According to DFT (r2SCAN), BiScO4 (Cmmm, #65) has a calculated E_g of 0.74 eV.